Simulation summary

Na5Nd4Si4O16F (space group I-4), Er on Na's site, site 8g at 0.09 0.39 0.48, in the growth that favours it most by r2SCAN with HSE06 band edges => formation energy (charge +2, Fermi level at VBM) -7.21 eV, formation energy (charge 0, Fermi level at VBM) 3.88 eV
Bi$_{6}$MgO$_{16}$S$_{2}$ (space group C2), magnesium on the bismuth site, Wyckoff 4c, x = 0.02, y = 0, z = 0.69, in the chemical potential limit that most favors the defect by r2SCAN with HSE06 band edges (remark: further charges may be stable) => formation energy (charge 0, Fermi level at VBM) 1.84 eV, formation energy (charge -1, Fermi level at VBM) 3.00 eV